Q: What does r2SCAN+rVV10 give for the hexagonal TaB2(0001)/fcc Pt(111) interface, coincidence cell 4?
A: The work of separation is 6.12 J/m², the shortest distance across is 2.49 Å and the contact potential is -0.955 eV.

Task: estimate the r2SCAN+rVV10 result for the cubic ZrMo2(100)/hexagonal Hf5Al3N(10-10) interface.
Answer: work of separation 4.17 J/m², shortest distance across 2.52 Å and contact potential -0.791 eV

Task: estimate the r2SCAN+rVV10 result for the rock-salt HoS(100)/tetragonal LaCuOSe(102) interface (remark: this method failed a lab check: work of separation).
Answer: work of separation 1.32 J/m²

Q: What does r2SCAN+rVV10 give for Cmcm Pd3Te2(110) on Im-3m W(111), fit 3?
A: The work of separation is 3.59 J/m², the shortest distance across is 2.60 Å and the contact potential is 0.697 eV.

Task: estimate the r2SCAN+rVV10 with HSE06 band edges result for a fcc Ag(100) contact on tetragonal Rb2HgO2(001), coincidence cell 2 (remark: this method failed a lab check: a barrier's change between two metals on one substrate).
Answer: electron barrier 2.57 eV and hole barrier 0.827 eV

Task: estimate the r2SCAN+rVV10 result for 2L-FeO(OH).
Answer: work of separation 0.934 J/m², shear stiffness 87.3 GPa/nm and gap between the layers' outermost nuclei 0.437 Å

Task: estimate the r2SCAN+rVV10 with HSE06 band edges result for R-3m SnSb2Te4(0001) on P212121 BaGeO3(001).
Answer: valence offset (film less substrate) 2.15 eV and conduction offset (film less substrate) -3.13 eV

Task: estimate the r2SCAN+rVV10 result for the TiSi2(010) [Cmcm]/tetragonal CuAl2(110) interface.
Answer: work of separation 2.71 J/m², shortest distance across 2.61 Å and contact potential -0.394 eV